Calculated properties

| Compound | Space group | Case | Theory | Remark | Result |
|---|---|---|---|---|---|
| BNTi2 | Cmcm | neutral antisite boron on the nitrogen sublattice, 32-atom host supercell, chemical potentials taken from the elemental phases | r2SCAN+rVV10 | - | formation energy E_f 2.84 eV |
| MoS6Se2W3 | P-6m2 | neutral sulfur self-interstitial, 36-site supercell | B1WC | - | calculated largest E_g near the Fermi energy 0.778 eV; calculated highest occupied to lowest unoccupied eigenvalue gap 0.778 eV |
| Al6AsPSb4 | P1 | neutral phosphorus self-interstitial, 48-site supercell | r2SCAN | - | net spin magnetization integrated over the cell 1 Bohr magnetons; largest on-site spin moment 0.312 Bohr magnetons |
| Bi2MgNi2Zr | I-42d | (110) surface plane, film 4.4 angstroms in thickness | HSE12s | - | calculated bandgap energy 0.67 eV |
| Cd2HgO3 | Imm2 | (010) surface, 10.8 Å film | HSE06 | - | calculated bandgap energy 0.98 eV |
| Hg4MgSeTe4 | Imm2 | - | PBEsol | - | formation enthalpy -0.31 eV per atom |
| Fe2InNiPt4 | Fmmm | - | r2SCAN+rVV10 | - | density of states N(E) averaged over approximately E_F ± 0.4 eV 0.572 states/eV per atom; spin polarisation of the electronic states near the Fermi level -49.61 %; largest on-site spin moment 3.395 Bohr magnetons |
| Ge2TaZr2 | P4/mbm | (100) surface plane, film 3.5 angstroms in thickness | WC | doubtful: it includes the strain energy of another functional's geometry | E_surf 2.51 J m⁻² |
| InNSc2Y | P4/mmm | - | r2SCAN+rVV10 | - | calculated bandgap energy 0.00 eV |
| Ag2CuIr3Ni | Cm | - | MACE-MPA-0 (machine-learned potential) | - | bulk modulus K 196 GPa |
| Al4Mo11Nb | Amm2 | - | BEEF-vdW | - | density of states N(E) averaged over approximately E_F ± 0.4 eV 0.436 states/eV per atom |
| Ba2LaNbO6 | R-3 | neutral antisite niobium on the barium sublattice, 30-site supercell | r2SCAN | - | mean outward NN displacement Δr around the defect -0.252 Å; maximum atomic displacement in the host lattice 0.801 Å |
| TiSe2 (titanium diselenide) | Pca21 | - | HSE06 | - | formation enthalpy -1.04 eV per atom |
| C6HfNb3Ta2 | P3m1 | phosphorus replacing carbon (site 5 of 6), sublattice concentration 1/24 | BEEF-vdW | doubtful: it includes the strain energy of another functional's geometry | ΔE_sub 1.30 eV |
| InMgRhZr | F-43m | scandium replacing zirconium, sublattice concentration 1/16 | SOGGA | doubtful: it includes the strain energy of another functional's geometry | ΔE_sub 0.17 eV |
| Na2MnGeO4 | Pc | Cu substituting for Mn, 1 in 4 | BEEF-vdW | doubtful: the moment doesn't fit the electron count, so bands are partly filled on this k-mesh | net spin magnetization integrated over the cell 15.56 Bohr magnetons; largest on-site spin moment 4.362 Bohr magnetons |
| MgTe4Zn3 | Amm2 | copper replacing zinc (site 2 of 2), sublattice concentration 1/12 | rMS-RPBEl | doubtful: it includes the strain energy of another functional's geometry | ΔE_sub 1.29 eV |
| Pt3S3Se7V2 | Cm | atomically thin sheet, 1L | SevenNet-0 (machine-learned potential) | doubtful: it includes the strain energy of another functional's geometry | formation enthalpy -0.52 eV per atom |
| CoNi | Pnma | (010) surface, 7.9 Å film | r2SCAN | - | work function 4.98 eV |
| STe2Zn3 | P63mc | - | PBEsol | - | calculated largest E_g near the Fermi energy 0.336 eV; calculated highest occupied to lowest unoccupied eigenvalue gap 0.336 eV |
| GeLa3Pd3 | Imm2 | (010) surface plane, film 6.5 angstroms in thickness | HSE06 | - | work function 3.10 eV |
| C2Y3 | R-3m | (11-20) surface plane, film 7.2 angstroms in thickness | AM05 | - | work function 1.69 eV |
| IrRu3 | P63/mmc | (0001) surface plane, film 8.6 angstroms in thickness | HSE06 | - | density of states N(E) averaged over approximately E_F ± 0.2 eV 0.743 states/eV per atom |
| AgAsBr6Fr2 | Fm-3m | cesium replacing francium, sublattice concentration 1/8 | r2SCAN | - | ΔE_sub -0.12 eV |